DFT results

## reaction Rh(C2H4)2(Cp)* → Rh(C2H4)2* + (Cp)* on Rh(211) precovered with 1.7 (Cp) per nm², simulation cell of 1.78 nm² in the surface plane
rev-vdW-DF2 results
remark: the saddle has no imaginary mode on a rigid slab; the search may have missed a lower arrangement of the layer; the saddle is mainly another motion than the bond's breaking
Rh-C bond length in the transition state (breaking bond): 2.22 angstrom
q_Bader(ads) at the TS: -0.35 e
zero-point energy correction to the forward activation energy: -0.01 eV